Sr2Ga2TaNbO10 [P-1]; r²SCAN; threshold energy for strong absorption (10 per micrometer) 4.454 eV; reflectivity R(λ = 589 nm) 12.47 %; RI at 589 nm 2.092; imaginary refractive index (589 nm) 0.000; RI at 193 nm 1.789; imaginary refractive index (193 nm) 1.053
MoSiTi [#62], N_i× defect, 24-atom host supercell; PBEsol; electronic density of states near the Fermi level (within about 0.4 eV) 0.558 states/eV per atom
Mo4Ta2W3 [#164]; PBEsol; calculated band gap E_g 0.00 eV
(100) CrB-type scandium monosilicide surface [#63], 4.0 Å thick; r2SCAN+D3(BJ)-ATM; work function φ 4.09 eV